[a fit to the RPA's screening (on r2SCAN's bands)] HgAlS2 in C2/m: range-separation parameter μ = 1.23 Å⁻¹
[r2SCAN+rVV10] Li3Lu2Te4 in R-3m: E_f = -1.28 eV atom⁻¹
[r2SCAN+rVV10] CuNbTe2 in P2_1/m, #11: magnetic moment = 0.00 μ_B/atom
[GGA-PBEsol] La2LuTh in P-3m1, #164: phonon-limited resistivity along the most conductive direction at 300 K = 55.32 uOhm cm, maximum-to-minimum directional resistivity ratio = 1.16, Ziman resistivity ρe-ph at T = 77 K = 13.88 uOhm cm, temperature coefficient of the phonon-limited resistivity at 300 K = 0.339 % per K, electron mean free time in the Drude model at 300 K = 4.6 fs, unscreened plasma energy ħω_p calculated with the PBEsol functional = 4.18 eV
[r²SCAN] S2SrY in R-3m, #166: intermediate-to-maximum principal plasma frequency ratio = 1, average interband ε2 from 800 to 2500 nm = 3.6, mean absorption cross section per unit volume of a small sphere in water at wavelengths from 700 to 1350 nm = 35.4 μm² per μm³, mean absorption cross section per unit volume of a small sphere in water at wavelengths from 400 to 700 nm = 17.7 μm² per μm³
[r2SCAN+rVV10] Br2CsHgI in Pmm2, #25: atomic volume = 37.0 Å3/atom
[HSE] HgZn2S3 in Cmc21: atomic volume = 21.8 Å3/atom
[r²SCAN] KO12Th2V3 in C2/c, #15: E_f = -3.11 eV atom⁻¹
[GGA-PBEsol] GePtZn in P4_2/mmc, #131: atomic volume = 17.1 Å3/atom
[r2SCAN+rVV10] AsFO5Th2 in P-1, #2: magnetic moment = 0.00 μ_B/atom
[r²SCAN] AlHO3Sr2 in I4mm, #107: piezoelectric d coefficient for hydrostatic loading = 7.6 pC/N, minimum principal piezoelectric strain coefficient for a field along the polar axis = -2.9 pC/N, largest shear component of the piezoelectric tensor dij = 12.0 pC/N, maximum thickness-shear mode (TSM) coupling k² = 8.2 %
[r²SCAN] scheelite-type NaO4Tc, temperature: 300: largest principal value of the r2SCAN BTE lattice thermal conductivity tensor at 300 K = 0.94 W/mK, average lattice thermal conductivity κL at 300 K without isotope scattering (Boltzmann transport equation, r2SCAN) = 0.91 W/mK, four-phonon scattering fraction for heat-carrying modes at 300 K from the Boltzmann transport equation with r2SCAN = 23 %, mean free path above which phonons carry half of the heat at 300 K (Boltzmann transport, r²SCAN) = 2.8 nm
[r²SCAN] NaNO2 in Imm2: maximum electromechanical coupling coefficient k_t² = 1.1 %, highest longitudinal piezoelectric charge constant = 9.0 pC/N, highest longitudinal piezoelectric stress constant = 0.11 C/m2, maximum effective transverse piezoelectric coefficient e31,f = 0.22 C/m2, maximum longitudinal piezoelectric voltage coefficient = 251.2 mV m/N, maximum piezoelectric energy-harvesting FOM (e31,f)²/(ε_0ε_r) = 1.4 GPa
[r²SCAN] BeF5Lu in C2/c, #15: theoretical minimum direct band gap = 7.34 eV
[GGA-PBEsol] CuLi2Pt2Zn in P-6m2, #187: D_calc = 11.27 g/cm^3, electronic density of states at the Fermi level N(EF) = 0.224 per eV per atom
[GGA-PBE] H6Mg2Rh in Fm-3m, #225: theoretical band gap Eg = 0.00 eV
[r2SCAN+rVV10] Al4CuInS8 in R3m, #160: magnetic moment = 0.00 μ_B/atom
[r²SCAN] HgSn5 in P6/mmm: magnetic moment = 0.00 μ_B/atom
[r2SCAN+rVV10] Sr5In4N2 in Immm: magnetic moment = 0.00 μ_B/atom
[r2SCAN with spin-orbit coupling] rock salt LaP in Fm-3m, #225: E_inv (r2SCAN, negative for inverted bands) = 0.26 eV
[GGA-PBEsol] Hg2Pt3Tl in P6/mmm, #191: E_f = -0.14 eV atom⁻¹
[r2SCAN+rVV10] N3Nd2Tc in Immm, #71 (remark: 4f levels left out): theoretical band gap Eg = 0.00 eV
[r2SCAN+rVV10] CsI3Sr in Pnma, #62: theoretical minimum direct band gap = 4.07 eV
[r²SCAN] KNa2O4P in I-42m, #121: E_f = -2.38 eV atom⁻¹
[PBE, from the Fermi surface] Ni2ScSi2 in I4/mmm, #139: average plasma frequency = 4.92 eV
[r²SCAN] BaFe2Se4 in I4/m, #87: magnetic moment = 0.00 μ_B/atom
[HSE] PtSnTe in P2_13, #198: theoretical band gap Eg = 0.25 eV
[HSE] B2MgO4 in Pbcn, #60: magnetic moment = 0.00 μ_B/atom
[r2SCAN+rVV10] BaH2S2 in Cmc21: minimum optical phonon frequency at q = 0 = -119 1/cm, frequency of the highest optical mode at the Γ point (LO–TO splitting included) = 2645 1/cm
[GGA-PBE] Be3Cu in P6_3/mmc, #194: E_f = -0.06 eV atom⁻¹
[r2SCAN, from the Fermi surface] AlNiZr in P-62m, #189: average plasma frequency = 2.84 eV
[r²SCAN] LiN3Zn4 in P3m1, #156: E_f = -0.14 eV atom⁻¹